Formula, Symmetry, Method, Remark, Result
monoclinic Zn₄Pt₂La₃, C2/m, r²SCAN, -, states at the Fermi level 0.64 per eV per atom
cubic Mn₄CaSb₁₂, Im3̄, r²SCAN, -, formation energy -0.17 eV per atom
orthorhombic BiSn₂Sr₂, Cmmm, r2SCAN+rVV10, -, formation energy -0.72 eV per atom
tetragonal PtIrMg₂, P4/mmm, r²SCAN, "metallic, and in good metals electrons carry most of the heat", bulk over shear modulus 2.24; longitudinal sound speed 4.41 km/s; transverse sound speed 2.33 km/s; mean sound speed 2.61 km/s; Debye temperature 314 K; minimum lattice thermal conductivity 0.83 W/(m K)